First-principles data

## GdSi on Si(001), with segregated As
r²SCAN with HSE06 band edges results
remark: this method failed its lab check; 4f levels left out
n-SBH: 0.30 eV
p-SBH: 0.81 eV

## Bi_Si substitutional impurity at the WSi2(110)∥Si(001) interface, sheet concentration of 1.12×10¹⁴ atoms/cm²
HSE06 hybrid DFT results
remark: an idealized interface; the same calculation in r2SCAN failed its lab check
n-type SBH: 0.64 eV
φB,p: 0.51 eV

## HfSi/Si(111) contact, with Ca segregation
r²SCAN with HSE06 band edges results
remark: this method failed its lab check
n-SBH: 0.44 eV
p-SBH: 0.68 eV

## tetragonal Sn(110)/monoclinic V2O5(001) interface
r²SCAN+rVV10 results
minimum distance across the interface d_min: 2.17 Å
interface dipole: -2.66 eV

## tetragonal FePt(100)/orthorhombic ScGe(010) interface
r²SCAN+rVV10 results
work per unit area to separate the interface into two free surfaces: 3.97 J m-2
minimum distance across the interface d_min: 2.46 Å
interfacial contact potential: 1.92 eV

## NiSi2(001)/Si(001) interface with Bi substituted for Si, sheet concentration of 0.84×10¹⁴ atoms/cm²
r2SCAN meta-GGA results
remark: the Fermi level reaches a band edge; an idealized interface; this method failed its lab check
ΔΦBn (doped − undoped): -0.22 eV

## cubic Nb3Ge(100)/tetragonal MgSiAs2(001) interface
r²SCAN+rVV10 results
remark: this method failed a lab check: work of separation
work per unit area to separate the interface into two free surfaces: 3.02 J m-2

## monolayer In2Se3-tet stacked on monolayer PtTeS
r²SCAN+rVV10 with HSE06 band edges results
remark: unreliable, as it has next to no gap; this method failed a lab check: barrier for holes
band offset VBM(PtTeS) − VBM(In2Se3-tet): -0.834 eV